Simulation summary

| Crystal | System | Theory | Remark | Thermochemical reaction threshold ΔE(0 K) [eV] |
|---|---|---|---|---|
| dissociative attachment (e + GaH → Ga + H⁻, gas phase) | - | ωB97M-V//ωB97X-D3(BJ) | not checked against measurements | 2.03 |
| electron-attachment-induced NH2 loss from gas-phase HfCl(NH2)3 giving HfCl(NH2)2⁻ | - | B2GP-PLYP-D3(BJ)//ωB97X-D3(BJ) | not checked against measurements | 4.00 |
| gas-phase dissociative electron attachment e⁻ + AlH2(SiMe3) → AlH(SiMe3) + H⁻ | - | ωB97M-V//ωB97X-D3(BJ) | not checked against measurements | 2.76 |
| gas-phase ion-pair formation e⁻ + GaMe2(OEt) → GaMe(OEt)⁺ + CH3⁻ + e⁻ | - | CCSD(T)//ωB97X-D3(BJ) | not checked against measurements | 9.62 |
| gas-phase dissociative electron attachment e⁻ + InMe3(NCMe) → InMe2(NCMe) + CH3⁻ | NCMe: acetonitrile | r²SCAN-D4//ωB97X-D3(BJ) | not checked against measurements | 2.64 |
| gas-phase dissociative ionization e⁻ + Ru(allyl)Br(CO) → Ru(allyl)(CO)⁺ + Br + 2 e⁻ | - | ωB97M-V//ωB97X-D3(BJ) | not checked against measurements | 10.26 |
| gas-phase dissociative ionization e⁻ + SiMe2F(NHSiMe3) → SiMe2(NHSiMe3)⁺ + F + 2 e⁻ | - | r²SCAN-D4//ωB97X-D3(BJ) | not checked against measurements | 12.30 |
| the gas-phase ion-pair formation e⁻ + CF4 → CF3⁺ + F⁻ + e⁻ | - | PBE0-D3(BJ)//ωB97X-D3(BJ) | not checked against measurements | 11.26 |